Q: What does DFT-PBE give for VW [Cmmm]?
A: The lattice parameter a is 3.098 Å, the lattice parameter b is 4.451 Å, the lattice parameter c is 4.292 Å, the mass density is 13.18 g/cm3, the average nearest-neighbour interatomic distance is 2.647 Å and the minimum pair distance r_min around W sites is 2.647 Å.